Calculated properties

- Ga2PAs (space group Pca21): HSE06 hybrid DFT cell length a 6.824 angstrom, unit-cell edge length b 6.830 angstrom, cell parameter along the c axis 6.820 angstrom, theoretical density 5.126 g/cm3, avg. NN distance rNN 2.370 angstrom, minimum distance between any two atoms 2.333 angstrom
- Y3AuZn2Ga3 (space group P-62m, no. 189): r2SCAN meta-GGA DOS within ~0.4 eV of EF 0.411 states/eV per atom
- V4Mo5 (space group C2/m, no. 12), neutral missing vanadium atom (Va_V) (site 1 of 2), vanadium-rich, 36 atoms/cell: DFT (PBEsol) energy of formation 3.82 eV
- Ag2SnTiS4 (110) surface (space group Pmn21, no. 31), 10.5 Å thick layer: r2SCAN+D3(BJ) surface energy per unit area 0.29 J m⁻²
- TiCu2Al (space group P4mm, no. 99), neutral missing Ti atom (VTi) (site 1 of 3), relative to the pure elements, supercell of 48 atoms: r2SCAN meta-GGA energy of formation 1.77 eV
- Ta5Mn4Fe (110) surface (space group P4/mmm, no. 123), 8.6 Å thick layer: HISS DOS within ~0.2 eV of EF 0.298 states/eV per atom, spin polarization P close to the Fermi level -6.62 %, maximum site-projected spin moment 3.791 μ_B
- SrY2Te4 (space group P2/m, no. 10), neutral missing Y atom (VY) (site 1 of 2), relative to the pure elements, supercell of 28 atoms: HSE06 hybrid DFT (remark: doubtful: it includes the strain energy of another functional's geometry) energy of formation 6.75 eV
- AgCu2Al (space group P4mm, no. 99), neutral Ag antisite on the Cu site (AgCu) (8-fold site), 32-site supercell: HSE06 hybrid DFT DOS within ~0.4 eV of EF 0.208 states/eV per atom
- SrNiSi2 (space group P21/m, no. 11): optB86b-vdW calculated VBM–CBM gap 0.00 eV
- CaSn2S5 (space group Pmmn, no. 59), two-dimensional structure, 3L: r2SCAN+D3(BJ) average electron effective mass 0.30 m_e
- Ga6N3P2As (space group C222, no. 21), Hg incorporated on the Ga sublattice (HgGa) (site 2 of 2), 16.7% Hg substitution: HSE06 hybrid DFT (remark: doubtful: the cells may be in different spin or electronic states, so their differences needn't come from the stated change) calculated widest band gap in the vicinity of the Fermi level 0.615 eV
- CsKIn2I4 (space group P2/m, no. 10), neutral missing In atom (VIn) (site 1 of 2), relative to the pure elements, supercell of 32 atoms: PET-OMat-S (machine-learned potential) energy of formation 0.36 eV
- Y8GaP3Se4 (space group R-3m, no. 166), neutral Se antisite on the P site (SeP), 32-site supercell: DFT (PBEsol) DOS within ~0.4 eV of EF 0.329 states/eV per atom
- theta-aluminum(III) oxide, P incorporated on the O sublattice (PO) (site 1 of 3), 1 out of 36: r2SCAN meta-GGA (remark: doubtful: the cell isn't fully relaxed) total magnetization of the cell 1 μ_B, maximum site-projected spin moment 0.377 μ_B
- Ru2In3Pb (space group Fmmm, no. 69): PET-OMAD-S (machine-learned potential) volume per atom 21.4 Å³/atom
- K4H3F (space group Pm-3m, no. 221), S incorporated on the F sublattice (SF), 1 out of 4: r2SCAN meta-GGA total magnetization of the cell 0.998 μ_B, maximum site-projected spin moment 0.353 μ_B
- Sn4Si4C3Ge5 (space group P1), Ga substituting for Si (site 1 of 4), 1 in 8: r2SCAN meta-GGA DOS within ~0.4 eV of EF 0.091 states/eV per atom
- Al5As3PSb (space group Cm): r2SCAN meta-GGA K0 74 GPa
- Sr2CaPt4Ga3 (space group P-4m2, no. 115), neutral missing Pt atom (VPt) (site 1 of 3), 30-site supercell: r2SCAN meta-GGA average outward movement of the atoms coordinating the defect site -0.165 angstrom, largest host-atom relaxation distance 0.185 angstrom
- Pd6Ag5Bi (010) surface (space group Cmmm, no. 65), 12.5 Å thick layer: optB88-vdW DOS within ~0.2 eV of EF 0.280 states/eV per atom
- Rb2MgHF3, film with its surfaces parallel to the (100) planes, t_film ≈ 10 Å, surface ∥ parent {100}_tet, Cs replacing the outermost Rb: HSE06 hybrid DFT calculated smallest direct gap 4.265 eV
- SrCaGa4 (space group F-43m), neutral Sr-on-Ca antisite, 48-atom cell, from the pure elements: HSE06 hybrid DFT (remark: doubtful: it includes the strain energy of another functional's geometry) energy of formation 0.09 eV
- Z phase (NbCrN), Hf incorporated on the Nb sublattice (HfNb), 1 out of 8: r2SCAN meta-GGA (remark: doubtful) ΔE_sub -1.09 eV
- VIrGa, film with its surfaces parallel to the (10-10) planes, film thickness ~12 Å, plane indexed on the ordered lattice: DFT-LDA vacuum work function 4.91 eV